With r2SCAN, we obtain for YFeO$_3$ (space group P4mm) (remark: not the ground state) a net spin moment of 1.00 Bohr magnetons per atom.
Calculations on CaCoNi3O8 (space group R-3m) with r2SCAN yield a net spin moment of 0.08 Bohr magnetons per atom.
Calculations on Mn$_3$CuAl$_4$ (space group Pmmm) (-2.4% isotropic strain within the (001) plane) with BLYP yield a net spin moment of 0.60 Bohr magnetons per atom.
Calculations on U3O8 (space group P-62m) (started as P-62m) with r2SCAN yield a net spin moment of 0.18 Bohr magnetons per atom.